We ran r²SCAN molecular dynamics on the recoil ejection of ZnBr from the surface of rearranged form of amorphous InGaZnO4 with OH, then modified (OH replaced by Br: 6.9 per nm²) (kick along the outward normal to the group ZnBr as a whole with ligands that it shared with its neighbours, which has 2 Zn-O, 1 Zn-Br, 1 Br-In and 1 Br-Zn bonds to the surface and whose Zn lies 1.66 Å below the highest atom, 1.16 nm² cell at 0 K, one trajectory after a recoil of 4.775 eV, the departing fragment being the kicked atoms with any ligands that hung on them, less any that have broken away) (remark: may be off, as the trajectory didn't conserve energy well; a learned potential made the glass) and found that its decelerating force on the departing fragment at 23.04 fs is 2.34 eV/Å, its decelerating force on the departing fragment at 44.04 fs is 2.09 eV/Å, its decelerating force on the departing fragment at 74.04 fs is 1.11 eV/Å, its decelerating force on the departing fragment at 104.04 fs is 0.76 eV/Å, its decelerating force on the departing fragment at 140.04 fs is 0.15 eV/Å and its decelerating force on the departing fragment at 179.04 fs is 0.46 eV/Å.
When the recoil ejection of SiF(OH) from the surface of originally bare, Si–O–Si-bridged α-quartz SiO2(0001) to which HF has been added at 3.5 per nm² (single trajectory, 19.79 eV kick to the whole SiF(OH) group along the outward normal (2 Si-O surface bonds, Si 2.08 Å below the topmost atom), 1.44 nm² cell at 0 K, fragment taken as the kicked atoms with the ligands they carried, less any lost on the way) is calculated with r²SCAN molecular dynamics, the decelerating force on the departing fragment at 7.01 fs is 8.63 eV/Å, the decelerating force on the departing fragment at 14.2 fs is 9.46 eV/Å, the decelerating force on the departing fragment at 23.18 fs is 8.85 eV/Å, the decelerating force on the departing fragment at 35.92 fs is 8.25 eV/Å, the decelerating force on the departing fragment at 66.17 fs is -10.45 eV/Å and the decelerating force on the departing fragment at 119.6 fs is -4.84 eV/Å.
We ran r²SCAN molecular dynamics on the recoil ejection of Hf from the surface of hydroxylated monoclinic HfO2(001), with 7.6 bridging OH per nm², then modified (OH replaced by F: 0.9 per nm²) (kick along the outward normal to the Hf atom, which has 5 Hf-O and 1 Hf-F bonds to the surface and lies 1.75 Å below the highest atom, 1.06 nm² cell at 0 K, one trajectory after a recoil of 17.22 eV, the departing fragment being the kicked atoms with any ligands that hung on them, less any that have broken away) (remark: may be off, as the trajectory didn't conserve energy well) and found that its decelerating force on the departing fragment at 135.95 fs is -0.39 eV/Å, its decelerating force on the departing fragment at 174.29 fs is -0.78 eV/Å, its decelerating force on the departing fragment at 211.62 fs is -1.16 eV/Å and its decelerating force on the departing fragment at 248.35 fs is 1.18 eV/Å.
When the recoil ejection of Ti(OH) from the surface of hydroxylated anatase TiO2(001), with 4.7 terminal OH per nm² (kick along the outward normal to the group Ti(OH) as a whole, which has 4 Ti-O bonds to the surface and whose Ti lies 2.25 Å below the highest atom, 1.28 nm² cell at 0 K, one trajectory after a recoil of 16.73 eV, the departing fragment being the kicked atoms with any ligands that hung on them, less any that have broken away) is calculated with r²SCAN molecular dynamics, the decelerating force on the departing fragment at 7.63 fs is 4.82 eV/Å, the decelerating force on the departing fragment at 15.18 fs is 6.25 eV/Å, the decelerating force on the departing fragment at 24.36 fs is 7.05 eV/Å, the decelerating force on the departing fragment at 34.78 fs is 6.39 eV/Å, the decelerating force on the departing fragment at 48.9 fs is 3.35 eV/Å and the decelerating force on the departing fragment at 67.44 fs is 1.71 eV/Å.